Computed values

Compound & Symmetry & Case & Theory & Remark & E$_f$ [eV] \\
\hline
Sn3Ge7Si2 & P3m1 & neutral Ge-on-Sn antisite (next to 1 Ge and 3 Sn), 36-atom cell, from the pure elements & vdW-DF-cx & doubtful: it includes the strain energy of another functional's geometry & -0.40 \\
Ru6 Ta1 Ti5 & Immm & Ta$_\text{Ru}^{0}$ (next to 2 Ta and 6 Ti), 24-atom supercell, elemental reference states & DFT (LDA) & doubtful: it includes the strain energy of another functional's geometry & 1.10 \\
In6GaAlN8 & Pm & neutral N vacancy (site 8 of 8), 32-atom cell, from the pure elements & DFT-PBEsol & - & 1.43 \\
Co6 Fe2 Ni1 Y3 & C2/m & V$_\text{Fe}^{0}$, 36-atom supercell, elemental reference states & r²SCAN+rVV10 & doubtful: it includes the strain energy of another functional's geometry & 1.23 \\
Ca3 Mg1 O4 & P4/mmm & V$_\text{O}^{0}$ (next to 2 Ca and 4 Mg), 32-atom supercell, elemental reference states & MACE-MPA-0 (machine-learned potential) & - & 6.05 \\
Pd1 Sr4 Zn3 & Pmm2 & V$_\text{Sr}^{0}$ (next to 4 Pd, 6 Sr and 3 Zn), 32-atom supercell, elemental reference states & DFT-HSE06 & doubtful: it includes the strain energy of another functional's geometry & 1.63 \\
Co8 Pt1 & I4/mmm & H$_\text{i}^{0}$, Pt-rich environment, 27 atoms per supercell & DFT-HSE06 & doubtful: it includes the strain energy of another functional's geometry & -0.18 \\
Al6N2P3As & Cm & neutral P vacancy (site 2 of 3), 36-atom cell, from the pure elements & r²SCAN+D4 & - & 3.46 \\
Hf3 N7 Zr4 & C2/m & C$_\text{i}^{0}$, 42-atom supercell, elemental reference states & DFT-PBEsol & - & 4.21 \\
Ga3 Mo1 & P4$_2$/mnm & Ga$_\text{Mo}^{0}$, Ga-rich environment, 32 atoms per supercell & DFT-PBEsol & - & 0.74 \\
Co1 Ir1 Sc1 Ti1 & F-43m & V$_\text{Ir}^{0}$, 32-atom supercell, elemental reference states & DFT-r2SCAN & - & 3.16 \\
Ag1 Cu2 Y5 & I4/mcm & V$_\text{Y}^{0}$ (12-fold site), 32-atom supercell, elemental reference states & PET-OMat-S (machine-learned potential) & - & 1.71 \\
Al4 Ga2 Pd1 Y1 & P4/mmm & Y$_\text{i}^{0}$, 32-atom supercell, elemental reference states & DFT-HSE06 & doubtful: it includes the strain energy of another functional's geometry & 2.71 \\
SrCaCr2O8 & I-4m2 & neutral Cr vacancy (site 1 of 2), 36-atom cell, from the pure elements & DFT-HSE06 & - & 15.10 \\
Al5 Rh1 & I4/mcm & V$_\text{Al}^{0}$ (9-fold site), Al-rich environment, 48 atoms per supercell & SCAN+rVV10 & doubtful: it includes the strain energy of another functional's geometry & 1.63 \\
Au1 K1 Mg1 Se2 & P2/c & O$_\text{i}^{0}$, 30-atom supercell, elemental reference states & vdW-DF-cx & doubtful: it includes the strain energy of another functional's geometry & -1.33 \\